Computed values

compound & symmetry & case & method & remark & result \\
\hline
Au4 Ti1 & I4/m & -1% isotropic strain within the (001) plane & DFT (r2SCAN) & - & strain energy 1.196 meV per atom; mean biaxial stress (tension positive) -1.025 GPa \\
CH$_{3}$F$_{2}$NOS & P$\bar{1}$ & +2% equibiaxial strain in (100), other strain components zero & MACE-MPA-0+D3(BJ) (machine-learned potential) & doubtful: it relaxed to a cell whose proportions differ from the given one's by over 8% & strain energy 0.839 meV per atom; mean biaxial stress (tension positive) 0.502 GPa \\
Al1 Ga1 S4 Zn1 & I$\bar{4}$ & -1.2% isotropic strain within the (001) plane & MACE-MPA-0 (machine-learned potential) & - & strain energy 1.241 meV per atom; mean biaxial stress (tension positive) -0.774 GPa \\
Ga4 Se3 Te1 & P6$_{3}$mc & +1.5% axial strain in the [1$\bar{1}$00] direction & DFT (LDA) & - & strain energy 1.434 meV per atom; stress along the uniaxial loading direction (positive for tension) 1.213 GPa \\
V2Pd3 & I4/mmm & +3% uniaxial strain along [110] & PET-MAD-S 1.6 (machine-learned potential) & - & strain energy 5.954 meV per atom; stress along the uniaxial loading direction (positive for tension) 4.561 GPa \\
hexagonal WO3 & P6/mmm & -1% biaxial strain in the (11-20) plane & PET-OMat-S (machine-learned potential) & - & strain energy 4.680 meV per atom; mean biaxial stress (tension positive) -4.842 GPa \\
O3 Si1 Zn1 & Ibam & [001] axis strained by +2%, remaining dimensions unchanged & DFT (r2SCAN) & - & strain energy 5.483 meV per atom; stress along the uniaxial loading direction (positive for tension) 6.261 GPa \\
InGa3BP5 & R3m & -2.25% biaxial strain in the (11-20) plane, other dimensions held & DFT (r2SCAN) & - & strain energy 14.97 meV per atom; mean biaxial stress (tension positive) -5.654 GPa \\
Mo8 Ta1 & I4/mmm & +1.5% isotropic strain within the (100) plane & EAM (force field) & - & strain energy 10.06 meV per atom; mean biaxial stress (tension positive) 6.673 GPa \\
Cd3SSe2 & P3m1 & +3.6% uniaxial strain along [0001], other dimensions held & SevenNet-l3i5+D3(BJ) (machine-learned potential) & - & strain energy 8.918 meV per atom; stress along the uniaxial loading direction (positive for tension) 2.852 GPa \\
CoB & I41/amd & +1% biaxial strain in the (001) plane & DFT (PBEsol) & - & strain energy 2.419 meV per atom; mean biaxial stress (tension positive) 4.944 GPa \\
FePt2Ni & P4/mmm & +6.75% shear strain between [110] and [001] & EAM (force field) & - & strain energy 15.88 meV per atom; shear stress τ 5.950 GPa \\
Mn2 S4 Ti1 & Cm & -0.8% isotropic strain within the (001) plane & PET-OMat-S (machine-learned potential) & - & strain energy 0.636 meV per atom; mean biaxial stress (tension positive) -0.824 GPa \\
rh-In$_{2}$O$_{3}$ & - & [1$\bar{1}$00]–[11$\bar{2}$0] shear strain: +2.25% & DFT (r2SCAN) & - & strain energy 1.475 meV per atom; shear stress τ 1.585 GPa \\
Hg1 Se2 Zn1 & Cm & [11$\bar{2}$0] axis strained by +1.5%, remaining dimensions unchanged & BEEF-vdW & - & strain energy 1.101 meV per atom; stress along the uniaxial loading direction (positive for tension) 0.955 GPa \\
In1 Pd1 & Pm$\bar{3}$m & +3.6% isotropic strain within the (110) plane & PET-OMat-S (machine-learned potential) & - & strain energy 18.64 meV per atom; mean biaxial stress (tension positive) 4.165 GPa \\
Ba1 Cu2 O2 & I4$_{1}$/amd & +3% equibiaxial strain in (110), other strain components zero & DFT (r2SCAN) & doubtful: two programs disagree under PBEsol & strain energy 14.91 meV per atom \\
Ba2 Bi1 Li2 Sb1 & P$\bar{6}$m2 & [0001]–[11$\bar{2}$0] shear strain: +4.5% & PET-MAD-S 1.6 (machine-learned potential) & - & strain energy 4.915 meV per atom; shear stress τ 1.062 GPa \\
Cu2 La2 O5 & Pbam & +1.6% equibiaxial strain in (100), other strain components zero & PET-MAD-S 1.6 (machine-learned potential) & - & strain energy 5.284 meV per atom; mean biaxial stress (tension positive) 4.160 GPa \\
F6 Mg2 Sn1 & P$\bar{6}$2m & +0.5% axial strain in the [0001] direction & DFT (LDA) & - & strain energy 0.007 meV per atom; stress along the uniaxial loading direction (positive for tension) 0.445 GPa \\
Mn2Fe3Co2Pt & C2/m & +1.2% uniaxial strain along [001] & PET-OMat-S (machine-learned potential) & - & strain energy 0.588 meV per atom; stress along the uniaxial loading direction (positive for tension) 1.255 GPa \\
Au1 Ir3 Y4 & P4/mmm & +2% axial strain in the [100] direction & DFT (r2SCAN) & - & strain energy 2.327 meV per atom; stress along the uniaxial loading direction (positive for tension) 1.150 GPa \\
6H-ZnS & - & +3% axial strain in the [11$\bar{2}$0] direction & SevenNet-l3i5 (machine-learned potential) & - & strain energy 4.422 meV per atom; stress along the uniaxial loading direction (positive for tension) 2.314 GPa \\
Pt2 S5 Se1 Ti1 & Cm & -0.75% axial strain in the [100] direction & r2SCAN+D3(BJ) & - & strain energy 0.156 meV per atom; stress along the uniaxial loading direction (positive for tension) -0.224 GPa \\